Task: estimate the r2SCAN result for orthorhombic Ti3Pd3GeSi2 (Imm2).
Answer: median of the optical transition energies 2.695 eV

Q: What does LDA give for trigonal Rh5Co8Ni3 (P3m1)?
A: The electronic density of states near the Fermi level (within about 0.4 eV) is 1.306 states/eV per atom, the spin polarization around the Fermi energy is -23.75 % and the maximum local spin moment is 1.760 μ_B.

Q: What does DD-r2SCANH give for substitutional Pt on the Cr site in rhombohedral CrGa2AlO6 (R3) (1 of 4 replaced)?
A: The M_tot per cell is 10 μ_B and the maximum local spin moment is 2.619 μ_B.

Q: What does rev-vdW-DF2 give for a 2D slab of monoclinic ZrTi2SnSe8 (P2/m) (layer count 2)?
A: The cleavage energy Ecl is 0.4 J/m².

Q: What does SG4 give for monoclinic Y3Sc7 (C2/m)?
A: The electronic density of states near the Fermi level (within about 0.2 eV) is 1.926 states/eV per atom.

Task: estimate the r2SCAN result for the (100) surface of stannite Cu2HgSiTe4 (I-42m) (15.2 Å film).
Answer: EA 4.8 eV

Q: What does HSE06 give for monoclinic TiAlNb2C4 (C2/m) (remark: doubtful: it includes the strain energy of another functional's geometry)?
A: The ΔEf is -0.5 eV/atom.

Q: What does PBEsol give for orthorhombic Ba2AgIn3Sn4 (C222)?
A: The electronic density of states near the Fermi level (within about 0.4 eV) is 0.372 states/eV per atom.

Q: What does PET-OMAD-S+D3(BJ) (machine-learned potential) give for substitutional Br on the P site in CdSiP2 chalcopyrite (1 of 16 replaced)?
A: The energy of substitution is 1.0 eV.

Q: What does rVV10 give for monoclinic NbI5 (P2_1/c)?
A: The ΔEf is -0.9 eV/atom.
When NbI5 (phase not stated) is measured, the formation enthalpy is -270 kJ/mol (298 K).

Task: estimate the r2SCAN result for tetragonal Ti8TaWCo6 (I4/mmm).
Answer: ΔEf -0.2 eV/atom

Task: estimate the r2SCAN result for monoclinic MgCdHf2Ti2O10 (Cm).
Answer: ρ_calc 6.065 g/cm³, nearest-neighbor distance averaged over all atoms 1.961 Å, cell length a 10.17 Å, cell parameter along the b axis 3.854 Å, cell parameter along the c axis 10.47 Å and lattice parameter β (conventional cell) 90.41 deg

Q: What does r2SCAN give for tetragonal Pd9AuIn2 (P4/mmm)?
A: The cell length a is 4.004 Å and the cell parameter along the c axis is 11.89 Å.

Q: What does HSEsol give for a 2D slab of monoclinic TaCoTe2 (P2_1/c) (layer count 2)?
A: The electron work function is 4.7 eV.

Q: What does OFR2 give for monoclinic Fe2Zr3Si4 (C2/m) (remark: doubtful: it includes the strain energy of another functional's geometry)?
A: The ΔEf is -0.7 eV/atom.

Task: estimate the r2SCAN result for substitutional Nb on the Mo site in triclinic Ti2WMoC3 (P1) (1 of 4 replaced).
Answer: electronic density of states near the Fermi level (within about 0.4 eV) 0.354 states/eV per atom